CH2CCHCHCHCCH adsorbed on Rh(100)
functional: detailed balance with unit sticking on rev-vdW-DF2
remark: this method missed its lab check on binding energies
log10 of the desorption rate constant in s⁻¹ (200 °C): -48.7
log10 of the desorption rate constant in s⁻¹ (300 °C): -36.4
log10 of the desorption rate constant in s⁻¹ (400 °C): -27.8

AlH(CH3)Cl adsorbed on Al/Ru-terminated RuAl(110)
functional: detailed balance with unit sticking on optB88-vdW//rev-vdW-DF2
remark: the same calculation in rev-vdW-DF2 missed its lab check on binding energies
log10 of the desorption rate constant in s⁻¹ (200 °C): -12.2
log10 of the desorption rate constant in s⁻¹ (300 °C): -7.1
log10 of the desorption rate constant in s⁻¹ (400 °C): -3.6

CH3NH2 on Al-terminated NiAl(100)
functional: detailed balance with unit sticking on rev-vdW-DF2
remark: this method missed its lab check on binding energies
log10 of the desorption rate constant in s⁻¹ (200 °C): 1.9
log10 of the desorption rate constant in s⁻¹ (300 °C): 4.4
log10 of the desorption rate constant in s⁻¹ (400 °C): 6.2

Al(MeCp)(CH3)2 adsorbed on Al-terminated D023-ZrAl3(110)
functional: detailed balance with unit sticking on r2SCAN+rVV10//rev-vdW-DF2
remark: the same calculation in rev-vdW-DF2 missed its lab check on binding energies; some starts fell apart, so it may be short-lived
log10 of the desorption rate constant in s⁻¹ (200 °C): 2.1
log10 of the desorption rate constant in s⁻¹ (300 °C): 5.1
log10 of the desorption rate constant in s⁻¹ (400 °C): 7.2